Calculated properties

- P41212 TeO2(110) on I41/a SrZnF4(112): r2SCAN+rVV10 work of separation 0.644 J/m², shortest distance across 1.92 Å, interface dipole -0.0994 eV